SrLaVO5 [P21/c, No. 14]
functional: HSE06
remark: with a line 83% as strong at 349 cm⁻¹
ω of the strongest Raman mode in HSE06: 958 cm-1

Ba3Sb2As2 [Fdd2, No. 43]
functional: Meep, on r²SCAN with the gap of HSE06
ER of the wire-grid polarizer (WGP) at 365 nm: 20.8 dB
pass-axis transmittance of the wire grid at 365 nm: 69 %

MgBeSi2As4 [I-4, No. 82], temperature: 300
functional: Boltzmann equation in PET-MAD, on a structure that the potential relaxed and DFT didn't
average κ_L at 300 K (MLIP, BTE): 35.61 W/(m·K)
κ_L along the highest-κ_L direction (BTE, MLIP, 300 K): 36.59 W/(m·K)
Boltzmann-transport lattice thermal conductivity κ_l along the poorest-conducting direction at 300 K from a machine-learned force field: 33.65 W/(m·K)
lattice thermal conductivity anisotropy ratio κ_max/κ_min at 300 K (BTE, machine-learned potential): 1.09
MLIP-BTE average κ_lat at 300 K with no isotope scattering: 35.96 W/(m·K)
MLIP-predicted mean relative line width of the phonon modes at 300 K from the Peierls-Boltzmann equation: 0.40 %

HfB2O5 [Pmn21, No. 31]
functional: r²SCAN
crystallographic density D_x: 6.35 g/cm3
E_hull (compound itself excluded from the hull): 102 meV per atom
cohesion energy: 7.06 eV atom⁻¹

CuAu2TaTe4(10-12) surface [P31, No. 144]
functional: r²SCAN
remark: perhaps lowered by a distortion
surface energy per unit area: 0.40 J/m2

Mg2MnCu3Sb3 [Imm2, No. 44]
functional: r²SCAN
crystallographic density D_x: 6.27 g/cm3
E_hull (compound itself excluded from the hull): 12 meV per atom
cohesion energy: 3.15 eV atom⁻¹
Fermi-level density of states: 0.10 per eV per atom

LiAlSiS4 [I222, No. 23]
functional: r²SCAN
net spin moment: 0.00 μB per atom

GdFePd6 [Fm-3m]
functional: r²SCAN
calculated E_g: 0.00 eV

CaCo4(110) surface [I4/mmm, No. 139]
functional: r²SCAN
E_vac − E_F: 4.00 eV

HfSbTe [P4/nmm, No. 129]
functional: r²SCAN
crystallographic density D_x: 9.42 g/cm3
E_hull (compound itself excluded from the hull): 210 meV per atom
cohesion energy: 4.25 eV atom⁻¹
Fermi-level density of states: 0.43 per eV per atom

Nb2N [Pbcn, No. 60]
functional: r²SCAN
compression modulus: 269 GPa

AgAuGa2S4 [Pbam, No. 55]
functional: r²SCANh
ε_∞: 5.73
minimum optical phonon frequency at q = 0: 19 cm-1
highest phonon frequency at Γ with the non-analytical term correction: 400 cm-1

LaPtSi2(150) surface [Cmcm, No. 63]
functional: r²SCAN
E_vac − E_F: 3.83 eV

L12 TiAl3 [Pm-3m, No. 221], spin-orbit: if heavy
functional: linear response in r²SCAN
EPC constant λ (r2SCAN, SOC-corrected where applicable): 0.33

ZnCN2 [I-4m2, No. 119]
functional: r²SCAN+rVV10
crystallographic density D_x: 3.41 g/cm3
E_hull (compound itself excluded from the hull): 5 meV per atom
cohesion energy: 4.90 eV atom⁻¹

Mg2Ti3O8 [P1, No. 1]
functional: PBE0
volume: 10.3 A^3/atom

TiAg2 [P6/mmm, No. 191]
functional: optB86b-vdW
calculated E_g: 0.00 eV

LaSm2Th4N7 [R-3m]
functional: r²SCAN
formation energy: -1.74 eV atom⁻¹

LuTaN2 [P63/mmc, No. 194]
functional: r²SCAN
volume: 11.6 A^3/atom

ordered Mg2.5Zn0.5Ga [I4/mcm, No. 140]
functional: r²SCAN
bandwidth of hyperbolic dispersion: 0.00 eV
chroma in the L*a*b* color space: 2
CIE 1976 lightness (L*): 94
a* (redness/greenness): 1
b* component in CIE L*a*b* color space: 2
lowest principal plasma energy: 5.68 eV

K3LiCuSiAs3 [P21/m, No. 11]
functional: r²SCAN
calculated Kane energy E_P of the lowest direct interband transition: 0.00 eV

BaCu3Sn4O12 [Im-3, No. 204], temperature: 300
functional: HSE06
relative weight of the four-phonon channel in the scattering of phonons that carry heat, from HSE06-based Boltzmann transport at 300 K: 2.7 %

SiPO3N [P1, No. 1]
functional: r²SCAN
net spin moment: 0.00 μB per atom

Nb4As3Se [P-6m2], (11-20) surface
functional: r²SCAN
E_vac − E_F: 4.21 eV